AlB3N4 (space group P-43m) by DFT (LDA) => theoretical E$_{g}$ 3.53 eV
AlGa (space group P4/mmm, #123), 4 GPa by DFT (LDA) (remark: without LO-TO splitting) => top zone-centre optical mode 261 cm⁻¹
Ba$_{2}$ZrSnO$_{6}$ (space group P4/mmm, #123), +1.2% isotropic strain within the (001) plane by rigid-ion Morse (force field) => volume 14.7 Å^3/atom
Tl (thallium) (space group P6$_{3}$/mmc, #194), -0.5% isotropic strain within the (0001) plane by DFT (PBE) => a 3.599 Å, distance from Tl to its farthest first-shell neighbor 3.599 Å; vs lab value: unstrained Tl (α, hexagonal, P63/mmc): a = 3.45, c = 5.52 Å
SrSnO$_{3}$ (strontium stannate) (space group Imma, #74) by DFT (PBEsol) (remark: doubtful) => hole effective mass (harmonic mean over directions) 1.652 m_e
In$_{2}$GaPSb$_{2}$ (space group I-4m2, #119) by PET-OMAD-S (machine-learned potential) => heat of formation -0.11 eV per atom
W$_{2}$Ir$_{3}$Co$_{3}$ (space group Amm2, #38) by WC => net magnetic moment μ 0.12 μB/atom
Zr$_{2}$CN (space group R-3m, #166), +0.75% isotropic strain within the (0001) plane by DFT (PBEsol) => DOS near E$_{F}$ (about ±0.2 eV) 0.254 states/eV per atom, average Fermi velocity 8.107 10⁵ m/s, ΔE vs. the undeformed cell 2.156 meV/atom, mean in-plane stress σ$_{∥}$ (positive = tensile) 3.784 GPa
PdNiGe2 (space group P21/m), -2.25% uniaxial strain along [010] by DFT (LDA) => DOS near E$_{F}$ (about ±0.2 eV) 0.357 states/eV per atom
germanium-IV, 2 GPa by GFN1-xTB (tight binding) (remark: without LO-TO splitting) => top zone-centre optical mode 230 cm⁻¹; vs lab value: Ge (diamond, Fd-3m) at ambient pressure: highest zone-centre phonon 300.6 cm⁻¹ (Raman)
Cs$_{2}$In$_{2}$Br$_{3}$F$_{3}$ (space group R3m, #160) by PET-MAD-S 1.6 (machine-learned potential) => frequency of the lowest Γ-point optical mode (negative values denote imaginary frequencies) -36.08 cm⁻¹
Na$_{2}$TaNbO$_{6}$ (space group R-3, #148) by DFT (LDA) (remark: doubtful: it includes the strain energy of another functional's geometry) => heat of formation -2.93 eV per atom
PbSnS$_{2}$ (space group P3m1, #156) by r2SCAN+rVV10 => volume 31.3 Å^3/atom
W3MoSe8 (space group Pmm2), +1% biaxial strain in the (010) plane by CHGNet 0.3.0+D3(BJ) (machine-learned potential) => volume 20.2 Å^3/atom
LiCoCrF$_{6}$ (space group P-31c, #163) by PBE+U => maximum atom-resolved spin moment 2.940 Bohr magnetons
AlInN$_{2}$ (space group P4/nmm, #129) by DFT (PBEsol) (remark: doubtful: it includes the strain energy of another functional's geometry) => heat of formation -0.42 eV per atom
MgAs$_{2}$O$_{6}$ (space group Cmmm, #65) by DFT (LDA) => theoretical smallest valence-to-conduction band gap at the same k-point 0.170 eV
ZrGe2SiO8 (space group C2), -1.5% biaxial strain in the (001) plane by DFT (PBE) => volume 17.1 Å^3/atom
PbSe (space group P63/mmc) by HSE06@PBE => theoretical smallest valence-to-conduction band gap at the same k-point 1.566 eV; vs lab value: PbSe (rocksalt, Fm-3m): smallest direct gap 0.29 eV (300 K)
ZnPb$_{2}$ (space group I4/mcm, #140) by DFT (LDA) => DOS near E$_{F}$ (about ±0.2 eV) 0.408 states/eV per atom
GaAl$_{2}$AsSb$_{2}$ (space group P3m1, #156), -2% isotropic strain within the (11-20) plane by DFT (PBE) => volume 27.1 Å^3/atom
In4Se3S (space group Pm-3m), -1.5% uniaxial strain along [111] by DFT (PBEsol) => frequency of the lowest Γ-point optical mode (negative values denote imaginary frequencies) 34.26 cm⁻¹
EuCo$_{2}$Al$_{9}$ (space group P6/mmm, #191), 10 GPa by DFT (PBEsol) (remark: doubtful) => DOS near E$_{F}$ (about ±0.4 eV) 0.442 states/eV per atom, spin polarisation in the vicinity of the Fermi level 54.16 %
Mo$_{3}$Ru$_{5}$ (space group Pmm2, #25), +3% isotropic strain within the (001) plane by BLYP => theoretical E$_{g}$ 0.00 eV
WSiC$_{2}$ (space group R3m, #160) by DFT (PBEsol) => heat of formation 0.30 eV per atom
Ti$_{2}$Mo$_{2}$CN$_{3}$ (space group Imm2, #44), sheared by +4.5% between the [001] and [100] axes by DFT (PBEsol) => mean NN distance 2.117 Å, min. N–1NN distance 2.107 Å, distance from N to its farthest first-shell neighbor 2.198 Å
In$_{4}$Ga$_{2}$As$_{3}$Sb$_{3}$ (space group Amm2, #38), sheared by +6.75% between the [100] and [010] axes by DFT (PBEsol) => mean NN distance 2.740 Å, min. Ga–1NN distance 2.598 Å, distance from Ga to its farthest first-shell neighbor 2.934 Å
Co$_{3}$Ni$_{2}$Si$_{10}$ (space group Immm, #71) by SevenNet-l3i5 (machine-learned potential) => volume 12.9 Å^3/atom
CsPbCl$_{2}$Br perovskite (space group P4/mmm, #123), +1.2% isotropic strain within the (100) plane by PBEsol+D3(BJ) => ΔE vs. the undeformed cell 1.957 meV/atom, mean in-plane stress σ$_{∥}$ (positive = tensile) 0.764 GPa
In$_{2}$AlN$_{3}$ (space group P3m1, #156) by PET-OMat-S (machine-learned potential) => Hill-averaged shear modulus G$_{H}$ 65.82 GPa, Young's modulus E in the Hill approximation 170.1 GPa, elastic constant C$_{11}$ 233.7 GPa, elastic constant C$_{12}$ 86.76 GPa, elastic constant C$_{13}$ 74.29 GPa, elastic constant C$_{33}$ 291.0 GPa
Zr$_{2}$NbRu$_{3}$Si$_{3}$ (space group Amm2, #38) by PET-OMat-S (machine-learned potential) => volume 15.7 Å^3/atom
rutile-type zirconia (space group P4$_{2}$/mnm, #136), -1% isotropic strain within the (001) plane by DFT (PBEsol) => ε$_{s}$ 34.7; vs lab value: ZrO2 (phase not stated): static permittivity 25 (gate dielectric)